Formula; Symmetry; Case; Theory; Remark; Os-189 anisotropic HFCC b (A∥ = a + 2b) [MHz]
monoclinic zirconia; P2₁/c; osmium substitutional on zirconium, charge -3, spin 1/2, about C1 symmetry, nucleus: Os with 4 O at 1.97 to 2.09 Å and 1 Zr at 2.64 Å, part of the defect and with the most spin; HSE06; "transition-metal guests' couplings missed their lab check; this charge is never the stable one; the orbital term is left out, and may be large; the isotropic part lacks core polarization; in a test radical the isotropic part was over 25% off the all-electron value"; -73.7